{"formula": "coherent, periodic (001) multilayer of perovskite-phase BaTiO3 and CaTiO3", "case": "1 and 1 cation planes in turn, stress-free, space group Pmm2, pseudocubic axes a ≤ b", "xc": "PBEsol", "remark": "the same calculation in r2SCAN+rVV10 missed its lab check; the cell is polar, so this may be a frozen ferroelectric's response; its symmetry isn't settled", "a-axis soft-mode frequency [cm^-1]": 150, "soft-mode frequency (E ∥ b) [cm^-1]": 172, "soft TO mode frequency for E ∥ c [cm^-1]": 133, "soft-mode fraction of the ionic dielectric constant along a": 0.71, "ratio of the soft-mode dielectric strength to the ionic permittivity along b": 0.51, "ratio of the soft-mode dielectric strength to the ionic permittivity along c": 0.56}
{"formula": "NaCl-type SrO with 4 Mg substituted for Sr per 16 formula units", "case": "single SQS, zero stress, space group P1, pseudocubic axes with a ≤ b ≤ c", "xc": "r²SCAN+rVV10", "remark": "this method missed its lab check", "a-axis soft-mode frequency [cm^-1]": 67, "soft-mode frequency (E ∥ b) [cm^-1]": 211, "soft TO mode frequency for E ∥ c [cm^-1]": 241, "soft-mode fraction of the ionic dielectric constant along a": 0.17, "ratio of the soft-mode dielectric strength to the ionic permittivity along b": 0.10, "ratio of the soft-mode dielectric strength to the ionic permittivity along c": 0.22}
{"formula": "TiO2:B (anatase, 3 B_Ti and 1 B_int in 12 formula units)", "case": "energetically preferred among sampled configurations, mechanically free, P1 structure, axes a ≤ b of the anatase parent cell", "xc": "r²SCAN+rVV10", "remark": "this method missed its lab check", "a-axis soft-mode frequency [cm^-1]": 436, "soft-mode frequency (E ∥ b) [cm^-1]": 112, "soft TO mode frequency for E ∥ c [cm^-1]": 442, "soft-mode fraction of the ionic dielectric constant along a": 0.13, "ratio of the soft-mode dielectric strength to the ionic permittivity along b": 0.06, "ratio of the soft-mode dielectric strength to the ionic permittivity along c": 0.10}
{"formula": "Sr4Ti3O10 in the Ruddlesden-Popper structure with 4 substitutional Ba on the Sr sublattice per 2-formula-unit cell", "case": "lowest arrangement found, stress-free, space group Fmm2, the ideal Ruddlesden-Popper cell's axes a ≤ b", "xc": "r²SCAN+rVV10", "remark": "this method missed its lab check; functionals disagree on whether it's polar; the cell is polar, so this may be a frozen ferroelectric's response", "a-axis soft-mode frequency [cm^-1]": 80, "soft-mode frequency (E ∥ b) [cm^-1]": 80, "soft TO mode frequency for E ∥ c [cm^-1]": 130, "soft-mode fraction of the ionic dielectric constant along a": 0.23, "ratio of the soft-mode dielectric strength to the ionic permittivity along b": 0.23, "ratio of the soft-mode dielectric strength to the ionic permittivity along c": 0.11}
{"formula": "(Mg, Sb) co-doped anatase TiO2 (2 Mg_Ti + 4 Sb_Ti in 12 f.u.)", "case": "energetically most favorable arrangement found, stress-free (P-1), referred to the ideal anatase cell with a ≤ b", "xc": "r²SCAN+rVV10", "remark": "this method missed its lab check", "a-axis soft-mode frequency [cm^-1]": 272, "soft-mode frequency (E ∥ b) [cm^-1]": 104, "soft TO mode frequency for E ∥ c [cm^-1]": 387, "soft-mode fraction of the ionic dielectric constant along a": 0.11, "ratio of the soft-mode dielectric strength to the ionic permittivity along b": 0.25, "ratio of the soft-mode dielectric strength to the ionic permittivity along c": 0.16}
{"formula": "Sr4Ti3O10 in the Ruddlesden-Popper structure with 1 substitutional Ca on the Sr sublattice per 2-formula-unit cell", "case": "stress-free, space group P1, the ideal Ruddlesden-Popper cell's axes a ≤ b", "xc": "LDA", "remark": "the same calculation in r2SCAN+rVV10 missed its lab check; the cell is polar, so this may be a frozen ferroelectric's response", "a-axis soft-mode frequency [cm^-1]": 87, "soft-mode frequency (E ∥ b) [cm^-1]": 134, "soft TO mode frequency for E ∥ c [cm^-1]": 193, "soft-mode fraction of the ionic dielectric constant along a": 0.18, "ratio of the soft-mode dielectric strength to the ionic permittivity along b": 0.25, "ratio of the soft-mode dielectric strength to the ionic permittivity along c": 0.16}
{"formula": "perovskite (BaTiO3)_8 containing 1 Ba-site Bi and 1 Ti-site Sc", "case": "single quasirandom supercell, fully relaxed at zero pressure, R3m phase, pseudocubic lattice parameters a ≤ b ≤ c", "xc": "r²SCAN+rVV10", "remark": "this method missed its lab check; the cell is polar, so this may be a frozen ferroelectric's response", "a-axis soft-mode frequency [cm^-1]": 49, "soft-mode frequency (E ∥ b) [cm^-1]": 49, "soft TO mode frequency for E ∥ c [cm^-1]": 49, "soft-mode fraction of the ionic dielectric constant along a": 0.21, "ratio of the soft-mode dielectric strength to the ionic permittivity along b": 0.21, "ratio of the soft-mode dielectric strength to the ionic permittivity along c": 0.21}
{"formula": "perovskite-type GdScO3", "case": "(111) film at 0% biaxial strain, space group Pnma, pseudocubic axes a ≤ b ≤ c", "xc": "LDA", "remark": "the same calculation in r2SCAN+rVV10 missed its lab check; functionals give different space groups; r2SCAN+rVV10 missed a lab check of how strain shifts anatase's soft mode", "a-axis soft-mode frequency [cm^-1]": 117, "soft-mode frequency (E ∥ b) [cm^-1]": 161, "soft TO mode frequency for E ∥ c [cm^-1]": 161, "soft-mode fraction of the ionic dielectric constant along a": 0.67, "ratio of the soft-mode dielectric strength to the ionic permittivity along b": 0.28, "ratio of the soft-mode dielectric strength to the ionic permittivity along c": 0.28}
{"formula": "Ruddlesden-Popper phase Ba4Hf3O10", "case": "(001) thin film, 0% in-plane biaxial strain, I4/mmm, ideal Ruddlesden-Popper setting with a ≤ b", "xc": "LDA", "remark": "the same calculation in r2SCAN+rVV10 missed its lab check; its symmetry isn't settled; r2SCAN+rVV10 missed a lab check of how strain shifts anatase's soft mode", "a-axis soft-mode frequency [cm^-1]": 103, "soft-mode frequency (E ∥ b) [cm^-1]": 103, "soft TO mode frequency for E ∥ c [cm^-1]": 118, "soft-mode fraction of the ionic dielectric constant along a": 0.50, "ratio of the soft-mode dielectric strength to the ionic permittivity along b": 0.50, "ratio of the soft-mode dielectric strength to the ionic permittivity along c": 0.11}
{"formula": "rutile TiO2 with 4 interstitial H and 1 Ti vacancy in 16 formula units", "case": "lowest arrangement found, stress-free, space group P1, the ideal rutile cell's axes a ≤ b", "xc": "LDA", "remark": "the same calculation in r2SCAN+rVV10 missed its lab check; the rutile cell can't hold a distortion that may lower it; the cell is polar, so this may be a frozen ferroelectric's response; undoped rutile TiO2 comes out much too soft", "a-axis soft-mode frequency [cm^-1]": 77, "soft-mode frequency (E ∥ b) [cm^-1]": 77, "soft TO mode frequency for E ∥ c [cm^-1]": 84, "soft-mode fraction of the ionic dielectric constant along a": 0.14, "ratio of the soft-mode dielectric strength to the ionic permittivity along b": 0.25, "ratio of the soft-mode dielectric strength to the ionic permittivity along c": 0.14}
{"formula": "8-formula-unit perovskite CaTiO3 cell containing 2 Er in place of Ti and 1 vacant O site", "case": "minimum-energy configuration among those sampled, fully optimized, P1 symmetry, a ≤ b ≤ c in pseudocubic notation", "xc": "PBEsol", "remark": "the same calculation in r2SCAN+rVV10 missed its lab check; the cell is polar, so this may be a frozen ferroelectric's response", "a-axis soft-mode frequency [cm^-1]": 145, "soft-mode frequency (E ∥ b) [cm^-1]": 97, "soft TO mode frequency for E ∥ c [cm^-1]": 78, "soft-mode fraction of the ionic dielectric constant along a": 0.09, "ratio of the soft-mode dielectric strength to the ionic permittivity along b": 0.05, "ratio of the soft-mode dielectric strength to the ionic permittivity along c": 0.07}